Within a collision-limit estimate on PBE0-D3(BJ), the gas-phase reaction PH2(CF3) → PH2 + CF3 (remark: not checked against measurements) is found to have a maximum possible log10 k∞ at 200 °C, k∞ in s⁻¹ of -13.3, a maximum possible log10 k∞ at 300 °C, k∞ in s⁻¹ of -7.8 and a maximum possible log10 k∞ at 400 °C, k∞ in s⁻¹ of -4.0.

Within r²SCAN+rVV10, one Re atom on free-standing monolayer 1H-MoS2 with two neighbouring S vacancies in the upper face (remark: this method missed its lab check) is found to have an energy change on moving one Re atom from the bulk to the transition state for crossing the sheet of 6.20 eV and a ΔE_TS for passing through the sheet (ref. adatom on pristine sheet) of -0.07 eV.

An O atom (bonded to 2 In and 1 Ga; to 3 In and 1 Ga without the defect; 3.80 Å from the defect) at interstitial H (charge -1; as a hydroxyl; nearest metals Ga at 2.5 Å, Ga at 2.5 Å, Ga at 2.5 Å, In at 2.5 Å and Ga at 3.1 Å) in amorphous In-Ga mixed oxide with a molar In-to-Ga ratio of 1:1 was studied in HSE06 on r²SCAN geometries (remark: such values missed their lab check; a learned potential made the glass; metals trap two of the electrons, and in HSE06 such forms are almost never as stable as charge +1; includes a lasting rearrangement of the glass), where its ¹⁷O quadrupolar coupling constant C_Q equals 3.81 MHz.

A Si dangling bond (backed by three Si, a model of the Pb1 centre) near the interface of SiO2 on Si(001) (0.6 Å into the Si from interface 2, total charge 0, reaction: Si• + H2 → Si-H + H) was studied in HISS (remark: one path at one site in one model; the products have a lower arrangement; the same calculation in HSE06 missed its lab check), where its reverse energy barrier equals 0.07 eV and its reaction energy, ΔE equals 0.95 eV.